DFT results

orthorhombic Rb2AuBi intermetallic in #63 / r2SCAN meta-GGA / QTAIM atomic charge q(Au): -0.72 e
cubic HfAuGa intermetallic in #216 / r2SCAN meta-GGA / QTAIM atomic charge q(Au): -1.90 e